Formula	System	Theory	Remark	Result
lone H2O molecule on free-standing monolayer h-BN with a 13-atom three-ring hole centred on one B, each of its 9 rim atoms carrying one H	permeation TS	r²SCAN+rVV10	-	center-of-mass height h_COM measured from the sheet midplane 0.62 Å; in-plane radial distance r of the center of mass from the defect center 0.46 Å; angle between the line from the molecule's O to the mean of its H and the normal that points away from the sheet 64 degrees; Bader charge of the molecule 0.01 e; shortest interatomic distance between the molecule's oxygen and the sheet's hydrogen 2.50 Å; longest O–H bond, molecule 0.966 Å
one O2 molecule on free-standing graphene containing a divacancy with 4 N atoms substituted at its rim	dissociated, chemisorbed	r²SCAN+rVV10	one such state, which may not be the lowest	center-of-mass height h_COM measured from the sheet midplane 0.00 Å; in-plane radial distance r of the center of mass from the defect center 0.97 Å; Bader charge of the molecule's atoms together -0.99 e; shortest interatomic distance between the molecule's oxygen and the sheet's nitrogen 1.26 Å; O-O distance between the molecule's formerly bonded atoms 2.601 Å; maximum displacement magnitude u_max among sheet atoms 0.78 Å